DFT results

Crystal; Case; Method; Remark; Mayer bond order of the breaking H–O bond; Mayer bond order of the forming Ru-O bond
transition state of the gas-phase reaction Ru(C2H5)Cp(CO)2 + Si(OH)(NH2)3 → Ru(OSi(NH2)3)Cp(CO)2 + C2H6; "singlet path; second reactant: a molecular model of a silanol on nitride; surface modeled: silicon nitride"; ωB97X-D3(BJ); another of the model's groups binds in the highest saddle, which may lie too low; 0.37; 0.31